| formula | space group | theory | remark | magnetic moment per atom [μB per atom] |
|---|---|---|---|---|
| Ag2ZnSnO4 | P2/c | HSE06 | - | 0.00 |
| winstanleyite (TiTe3O8) | - | HSE06+D3 | - | 0.00 |
| CH | R-3m | rev-vdW-DF2 | - | 0.00 |
| VTe3 | Cmcm | r2SCAN+rVV10 | - | 0.00 |
| ordered Rb0.5Na0.5NbSe2 | P6_3/mmc | r2SCAN+rVV10 | - | 0.00 |
| CdIn2SiO6 | Cmc2_1 | r2SCAN | - | 0.00 |
| AgMg2GaS4 | I-42m | r2SCAN | - | 0.00 |
| CdPbP8 | P4/nmm | r2SCAN | - | 0.00 |
| Ga2Al4Sb3As3 | I-42d | r2SCAN+rVV10 | - | 0.00 |
| Re4Al3 | P4/nmm | r2SCAN | - | 0.00 |
| Hg2Sn | P-3m1 | r2SCAN+rVV10 | - | 0.00 |
| FeNiPd2 | P4/mmm | r2SCAN | - | 1.22 |
| ScGaO3 | C2/m | r2SCAN | - | 0.00 |
| Mg3B2O2 | R-3m | r2SCAN+rVV10 | - | 0.00 |
| CsSnBi | C222_1 | r2SCAN | - | 0.00 |
| CdGaAsS | Pmm2 | HSE06 | - | 0.00 |
| ordered Hg0.5Zn0.5BeTe2 | Pc | r2SCAN+rVV10 | - | 0.00 |
| NaAlO2 | Ia-3d | r2SCAN | - | 0.00 |
| Ca2AgNi2V3O12 | I4_1/acd | r2SCAN+U | the magnetic order is undecided | 0.00 |
| YBiAl2O6 | R3 | r2SCAN | - | 0.00 |
| Tl3MoNF5 | P1 | r2SCAN+U | the magnetic order is undecided | 0.10 |
| Ba3PdSi5 | P-62m | r2SCAN+rVV10 | - | 0.00 |
| K2BaOs4O12 | R-3 | r2SCAN+rVV10 | - | 0.00 |
| Li2TiWO6 | R3 | r2SCANh | - | 0.00 |